Computed values

1. Au2AgSn in P-6m2, (11-20) surface, 6.2 Å film: LDA DOS near E$_F$ (about ±0.2 eV) 0.333 states/eV per atom
2. Pb, (0001) film, about 12 Å thick, with Sn for the outermost Pb: MS2 DOS near E$_F$ (about ±0.2 eV) 0.544 states/eV per atom
3. palladium, (111) surface slab, roughly 9 angstroms thick: GGA-PBE DOS near E$_F$ (about ±0.2 eV) 2.183 states/eV per atom
4. niobium monoxide, (110) surface slab, ≈8 Å thick, Nb → Ru substitution at the outermost Nb sites: GGA-PBEsol DOS near E$_F$ (about ±0.2 eV) 0.666 states/eV per atom
5. LaNiSi$_2$ (001) in Cmcm, film 4.1 angstroms in thickness: GGA-PBEsol DOS near E$_F$ (about ±0.2 eV) 0.827 states/eV per atom
6. delta′-niobium mononitride in P6$_3$/mmc: GGA-PBEsol DOS near E$_F$ (about ±0.2 eV) 0.204 states/eV per atom, average v$_F$ 4.724 10⁵ m/s
7. rutile vanadium dioxide (001), film 7.1 angstroms in thickness: BLYP DOS near E$_F$ (about ±0.2 eV) 0.457 states/eV per atom, degree of spin polarisation around E$_F$ 94.17 %, largest atomic spin magnetic moment 0.736 μ_B
8. HfCoNiSi$_2$ (010) in C2/m, film 5.5 angstroms in thickness: r²SCAN DOS near E$_F$ (about ±0.2 eV) 0.829 states/eV per atom
9. NbW$_2$CN$_2$ (100) in C2, film 12.1 angstroms in thickness: r²SCAN DOS near E$_F$ (about ±0.2 eV) 0.336 states/eV per atom
10. iridium dioxide (001) in Pa$\bar{3}$, film 9.7 angstroms in thickness: r²SCAN DOS near E$_F$ (about ±0.2 eV) 0.736 states/eV per atom
11. dhcp aluminum (10$\bar{1}$1) in P6$_3$/mmc, film 7.8 angstroms in thickness: GGA-PBE DOS near E$_F$ (about ±0.2 eV) 0.436 states/eV per atom
12. Ir$_2$Al$_9$ (001) in P2$_1$/c, film 8.7 angstroms in thickness: GGA-PBE DOS near E$_F$ (about ±0.2 eV) 0.329 states/eV per atom